DFT results

- cobalt protactinium oxide Co<sub>3</sub>PaO<sub>6</sub> (P-1, triclinic): r2SCAN+U first-neighbor distance r(Co–O) 1.83 Å, first-neighbor distance r(Pa–O) 2.10 Å
- W-Ni-Pt compound WNi<sub>3</sub>Pt<sub>12</sub> (P4/mmm, tetragonal): r²SCAN occupation n_5d per W atom 4.8, occupied W 5d band centre relative to E<sub>F</sub> -4.12 eV, occupation n_3d per Ni atom 8.7, occupied Ni 3d band centre relative to E<sub>F</sub> -1.94 eV, occupation n_5d per Pt atom 8.9, occupied Pt 5d band centre relative to E<sub>F</sub> -3.77 eV
- AsCo<sub>2</sub>Te<sub>2</sub> (P6<sub>3</sub>/mmc, hexagonal): r2SCAN+rVV10 V<sub>zz</sub>(Co) 0.38 ×10²¹ V/m², Co-site field-gradient asymmetry parameter 0.00, size of the Co NMR quadrupolar coupling C<sub>Q</sub> 3.88 MHz, highest zero-field quadrupole resonance frequency of the Co nuclei 0.831 MHz, V<sub>zz</sub>(As) 9.98 ×10²¹ V/m², As-site field-gradient asymmetry parameter 0.00
- Mg-Ta-Rh-Ir compound MgTaRhIr (F-43m, cubic): r²SCAN reflectivity at 450 nm 41 %, reflectivity at 550 nm 43 %, reflectivity at 633 nm 49 %, reflectivity at 650 nm 49 %